DFT results

formula & case & functional & remark & result \\
\hline
antiparallel bilayer of CdI2-type ZnCl2 on H-MoTe2 in AbA CbA stacking & atomic planes listed from the bottom, A/B/C for anions, layers strained to share one in-plane unit cell & r²SCAN+rVV10 & not checked against measurements & energy relative to AbA BaC stacking 7.90 meV per unit cell; interlayer spacing between the facing atomic planes 3.466 Å; electrostatic potential step (vacuum above minus below) 143.2 mV; interlayer shear mode of rigid layers 13.0 cm-1; interlayer breathing mode of rigid layers 29.0 cm-1; electron transfer from the lower layer to the upper -3.05 ×10¹² cm⁻² \\
SnS$_{2}$ (top)/H-MoTe$_{2}$ (bottom) bilayer with antiparallel alignment and AbA AcB stacking & atomic planes listed from the bottom, A/B/C for anions, layers strained to share one in-plane unit cell & HSE06-D3(BJ) on r²SCAN+rVV10 geometries & not checked against measurements; sensitive to the layer spacing, which this method didn't relax & energy relative to AbA BaC stacking 148.63 meV per unit cell \\